First-principles data

Compound, Symmetry, Case, Functional, Result
CuAu-type NiPt, -, "As_{Ni} defect, 25% As substitution", vdW-DF2, D(E) averaged from about 0.4 eV below to about 0.4 eV above E_F 1.134 states/eV per atom; spin polarization ratio near the Fermi energy -30.35 %; total spin moment per cell 2.38 Bohr magnetons; largest local magnetic moment (spin contribution) 0.576 Bohr magnetons
Co3GaMg2, R-3m, -, DFT-HSE06, D(E) averaged from about 0.4 eV below to about 0.4 eV above E_F 0.270 states/eV per atom; spin polarization ratio near the Fermi energy 0.87 %; largest local magnetic moment (spin contribution) 1.987 Bohr magnetons
Ge3Hf5, P63/mcm, "Be_{Ge} defect, 1/12 substitution", r2SCAN+SOC, D(E) averaged from about 0.4 eV below to about 0.4 eV above E_F 0.468 states/eV per atom
Ca7Sr, Fm-3m, "Ba_{Sr} defect, 1/4 substitution", rev-vdW-DF2, D(E) averaged from about 0.4 eV below to about 0.4 eV above E_F 1.269 states/eV per atom